First-principles data

Formula & Space group & System & Functional & Remark & Result \\
\hline
orthorhombic MgPd$_2$Zn & Immm & - & PBEsol & - & average volume per atom 14.5 Å³/atom \\
tetragonal BaNbNiAs$_2$ & I$\bar{4}$m2 & V$_\text{Ba}$[0], relative to the pure elements, supercell of 25 atoms & r²SCAN+rVV10 & - & defect formation energy 2.53 eV \\
tetragonal SrCa$_2$Al & P4mm & (110) surface plane, thickness t = 8.2 Å & HSE06 & - & calculated energy gap 0.00 eV \\
NaAcPb2S4 & I4/mmm, no. 139 & (100) slab, 8.9 Å film & r²SCAN & - & surface energy 0.40 J/m² \\
monoclinic V$_3$Cr$_5$C$_4$O$_4$ & Cm & - & r²SCAN & doubtful & E$_{form}$ -1.06 eV/atom \\
D022 TaPd$_3$ & - & Nb$_\text{Ta}$, 1 out of 9 & HSE06 & - & substitution energy E$_{sub}$ 0.26 eV \\
tetragonal Sc$_3$Ir$_2$Ni & P4/mmm & (101) surface plane, thickness t = 9.0 Å & vdW-DF-cx & - & surface energy 2.60 J/m² \\
La3Cu2Zn7 & C2/m & Pd substituting for Cu, 1 in 6 & MACE-MPA-0 (machine-learned potential) & - & substitution energy E$_{sub}$ -0.93 eV \\
MnBi2S4 & P-1 & Sb substituting for Mn (site 2 of 2), 1 in 4 & HSE06 & not the ground state & substitution energy E$_{sub}$ 3.13 eV \\
BaAu2GaGe & P4/nmm & (100) surface, 9.2 Å film & r²SCAN & - & surface energy 0.77 J/m² \\
monoclinic Cd$_2$Ge$_2$PAs$_3$ & C2 & - & vdW-DF-C09 & - & E$_{form}$ -0.03 eV/atom \\
orthorhombic Sc$_2$ZrN$_3$ & Immm & (001) surface plane, thickness t = 9.5 Å & r²SCAN & - & WF 2.21 eV \\
monoclinic Mg$_9$LaY$_2$ & C2/m & - & r²SCAN & - & lattice constant a 10.51 angstrom; lattice constant b 6.066 angstrom; c-axis lattice parameter 10.45 angstrom \\
cubic Au$_3$In & Pm$\bar{3}$m & - & LDA & doubtful & density of states N(E) averaged over approximately E$_F$ ± 0.4 eV 0.355 states/eV per atom \\
Ag6Sn5 & C2/m & neutral Sn vacancy (4-fold site), 33-atom cell & LDA & - & density of states N(E) averaged over approximately E$_F$ ± 0.4 eV 0.358 states/eV per atom \\
tetragonal LaRhBN & P4/nmm & - & r²SCAN & - & density of states N(E) averaged over approximately E$_F$ ± 0.4 eV 0.189 states/eV per atom \\
TiCr2 & Fd-3m & Hf substituting for Cr, 1 in 16 & PBEsol & - & density of states N(E) averaged over approximately E$_F$ ± 0.4 eV 0.783 states/eV per atom \\
trigonal PdAu$_3$Sn$_6$ & P3m1 & (11$\bar{2}$0) surface plane, thickness t = 9.0 Å & optPBE-vdW & doubtful: it includes the strain energy of another functional's geometry & surface energy 0.58 J/m² \\
Sr2Rh4Sn3Bi & P-4m2 & neutral Sn vacancy (4-fold site), 30-atom cell & r²SCAN & - & density of states N(E) averaged over approximately E$_F$ ± 0.4 eV 0.581 states/eV per atom \\
triclinic Ba$_2$GaAsO & P$\bar{1}$ & Ga$_\text{i}$[0], 30-atom supercell & r²SCAN & - & maximum displacement of a host atom from its unrelaxed position 1.190 angstrom \\
trigonal LaPtI & P$\bar{3}$m1 & 2D slab, 1-layer & r²SCAN+rVV10 & - & ionisation energy 5.33 eV \\
cubic ZnIn$_7$ & Fm$\bar{3}$m & Ni$_\text{Zn}$, 1 out of 4 & HSE06 & - & density of states N(E) averaged over approximately E$_F$ ± 0.4 eV 0.457 states/eV per atom \\
FeCoNi4 & Pmm2 & - & r²SCAN & - & magnetic moment per atom 1.26 μB per atom \\
tetragonal lead diselenide & I4/mcm & Be$_\text{Pb}$, 1 out of 8 & PBEsol & - & ⟨d$_{NN}$⟩ (dopant site, 8-fold coordination) 2.895 angstrom; per-atom volume change ΔV/V$_0$ -2.090 % \\